DFT results

CdZnSn₂As₄ (#82) / HSE / formation energy: -0.23 eV/atom
Sr₂MnWO₆ (#87) / r2SCAN+rVV10 (remark: not the ground state; doubtful: it includes the strain energy of another functional's geometry) / formation energy: -2.85 eV/atom
V₂Co₃ (#139) / DFT-LDA / formation energy: -0.15 eV/atom
Mg₂ZrZn₆ (#191) / r²SCAN / formation energy: -0.17 eV/atom
Pb₃ZrTi₂O₉ (#99) / r2SCAN+rVV10 (remark: doubtful: it relaxed to a cell whose proportions differ from the given one's by over 8%) / formation energy: -2.65 eV/atom
InAlB₂Sb₄ (#25) / BLYP (remark: doubtful: it includes the strain energy of another functional's geometry) / formation energy: 0.29 eV/atom
MgSnTe₂ (#166) / MACE-MPA-0 (machine-learned potential) / formation energy: -0.56 eV/atom
Al5N2As3 (Imm2) / HSE (remark: doubtful: it includes the strain energy of another functional's geometry) / formation energy: -0.70 eV/atom
W2NbIr (Ama2) / HSE / formation energy: -0.17 eV/atom
BaAgAl₂ (#166) / AM05 / formation energy: -0.18 eV/atom
MgSe₂ (#12) / RPA@r2SCAN (remark: doubtful: it includes the strain energy of another functional's geometry) / formation energy: -0.91 eV/atom
In₂Au₄SbBi (#69) / GGA-PBEsol / formation energy: -0.07 eV/atom
CaMn₂NAs (#63) / GGA-PBEsol (remark: not the ground state) / formation energy: -0.72 eV/atom
La₂Ni₈SiGe (#71) / r2SCAN+rVV10 / formation energy: -0.47 eV/atom
W2Ir3Zn (P4/mmm) / MS2 / formation energy: -0.31 eV/atom
YScCu2O2S2 (P4mm) / GGA-PBEsol / formation energy: -2.03 eV/atom
CaAgSeCl (#166) / r2SCAN+D3(BJ) / formation energy: -1.66 eV/atom
In₂Ga₂Al₂Sb₅As (#1) / r²SCAN / formation energy: -0.27 eV/atom
Sr₂Nb₂S₇ (#36) / GGA-PBEsol / formation energy: -1.31 eV/atom
LaGa3 (Pmmn) / r²SCAN / formation energy: -0.58 eV/atom
SbTe (#139) / GGA-PBEsol / formation energy: -0.01 eV/atom
W₃N₂ (#166) / RPA@r2SCAN / formation energy: -0.21 eV/atom
Si₆GeCSn₄ (#5) / GGA-PBEsol / formation energy: 0.28 eV/atom
TiNb₃C₂P₂ (#156) / GGA-PBEsol / formation energy: -0.98 eV/atom